| Formula | System | Theory | Remark | Result |
|---|---|---|---|---|
| α-cristobalite SiO₂(101) surface with a single-silanol density of 4.9 nm⁻² | reaction O-Hf(NEtMe)3* + H → O-Hf(NEtMe)2(NMeCHMe)* + H2 (hydrogen abstraction by a radical; following O-H* + Hf(NEtMe)4 → O-Hf(NEtMe)3* + HNEtMe; the grafted Hf is bonded to one O and one OH of the surface), cell cross-section 1.63 nm² parallel to the surface | RPBE//r²SCAN+rVV10 | not checked against measurements; no saddle was found | Ea,overall incl. desorption (largest energy increase from any state to a later one) 0.00 eV |
| BMe3 adsorbed on bare Ru(0001) | associative (non-dissociative) adsorption at 0.99 nm⁻² | r²SCAN+rVV10 | this method missed its lab check | Ead (negative values indicate attraction to the surface) -1.37 eV |
| amorphous InGaZnO4 of low density (5.53 g/cm³) | In atom (bonded to 6 O at 2.07 to 2.48 Å), defect-free, quenched sample 8 | HSE06 on r²SCAN geometries | such values missed their lab check, which had only other elements; a learned potential made the glass | ¹¹⁵In C_Q -330 MHz |
| clean (110) surface of molybdenum | C atom (bonded to H and 2 C, and to 3 Mo of the surface; one of 2 alike) of intact adsorbed MgCp2, adsorbed at an areal density of 0.89/nm² | RPBE ΔSCF on r²SCAN+rVV10 geometries | its lab check passed, but had no case like this; partly dissociated, with a bond stretched by over 18% | C 1s core-level binding energy relative to EF (calibrated against one experimental peak) 284.67 eV |
| ferroelectric orthorhombic HfO₂ | Ta at the Hf position, spin state with total moment 0 μB for defect charge -3 and 1 μB for defect charge -4 | r2SCAN | such barriers missed their lab check, and real ones can be far lower | ΔEb for electron capture, q = -3 (classical, from potential energy curves along the configuration coordinate) 0.19 eV |
| W(CO)₆ on the chlorinated rutile TiO₂(110) surface carrying 2.6 terminal and 2.6 bridging Cl atoms per nm² | associative (non-dissociative) adsorption at 0.87 nm⁻² | r²SCAN+rVV10 | not checked against measurements; depends on the slab's thickness | Ead (negative values indicate attraction to the surface) -0.91 eV |
| OH-covered Cu₂O(100) (5.6 bridging OH per nm²), a model for native Cu oxide | reaction O-H* + Ru(PhEt)(Et-chd) → O-Ru(PhEt)(Et-chd·H)* (Ru(PhEt)(Et-chd) = (1-ethyl-1,4-cyclohexadiene)(ethylbenzene)ruthenium), cell footprint 1.43 nm² | r²SCAN+rVV10 | this method missed its lab check on barriers; a lower path may exist | ETS relative to the separated reactants 0.44 eV |
| cobalt–indium neutral-atom pair in isolation | lowest-energy electronic solution found, vs. two non-interacting atoms | scalar-relativistic r²SCAN | not checked against measurements; r2SCAN's free Co atom has a configuration that isn't the lowest in CCSD(T) | interatomic potential energy U(r) at r = 1 Å 150.8 eV; interatomic potential energy U(r) at r = 1.1 Å 97.21 eV; interatomic potential energy U(r) at r = 1.2 Å 62.39 eV; interatomic potential energy U(r) at r = 1.3 Å 39.62 eV; interatomic potential energy U(r) at r = 1.4 Å 25.19 eV; interatomic potential energy U(r) at r = 1.5 Å 15.93 eV |